Computed values

Q: What does HSE06 hybrid DFT give for Hf3N2O3 in Cmcm?
A: The calculated electronic band gap is 4.57 eV.